First-principles data

Calculations on the (0 1 0) facet of Sc4ZrN5 (scandium zirconium nitride) (Immm) with r2SCAN+rVV10 yield a surface energy of 1.68 J m-2.
Calculations on a (01-18)-oriented dicalcium nitride surface (R-3m) with r2SCAN+rVV10 yield a surface energy of 0.88 J m-2.
Calculations on a (0001)-oriented Mg3Ta5Si4N14 surface (P3m1) with r2SCAN yield a surface energy of 0.04 J m-2.
With r2SCAN, we obtain for the (110) surface of MgMnO3 (C2/m) a surface energy of 1.65 J m-2.
Calculations on a (1 0 0)-oriented Al23VTe13S23 surface (P1) with r2SCAN yield a surface energy of 0.52 J m-2.
Calculations on a (1 0 0)-oriented rock-salt cadmium sulfide surface (Fm-3m) with r2SCAN+rVV10 yield a surface energy of 0.55 J m-2.
Calculations on the (1 0 -1) facet of Ca2AgReO6 (calcium silver rhenium oxide) (P21/c) with r2SCAN yield a surface energy of 0.78 J m-2.
Calculations on the (01-12) facet of Ni2Ga2Ge (nickel gallium germanide) (P-3m1) (non-spin-polarized) with r2SCAN yield a surface energy of 1.11 J m-2.
Calculations on the (01-18) facet of Mg2Ni3Pt intermetallic (R-3m) with r2SCAN yield a surface energy of 1.70 J m-2.
With r2SCAN, we obtain for the (312) surface of AgCuZnSiSe4 (I-4) a surface energy of 0.46 J m-2.
With LDA, we obtain for the (110) surface of Zr4MoGe3 (I4/mcm) a surface energy of 2.13 J m-2.
Calculations on the (0 1 -1) facet of Li12PtMo5O24 (lithium platinum molybdenum oxide) (P1) with r2SCAN yield a surface energy of 0.46 J m-2.
Calculations on a (1 0 -1)-oriented ordered Mg0.8Zn0.2O surface (C2/m) with r2SCAN+rVV10 yield a surface energy of 1.22 J m-2.
With r2SCAN, we obtain for the (111) surface of Ti2BN (Cmcm) a surface energy of 2.13 J m-2.
With r2SCAN+rVV10, we obtain for the (3 3 1) facet of PtZnGe (platinum zinc germanide) (F-43m) a surface energy of 1.27 J m-2.
With PBEsol, we obtain for the (11-20) surface of Zr2Ir3AlGe (R3m) a surface energy of 2.06 J m-2.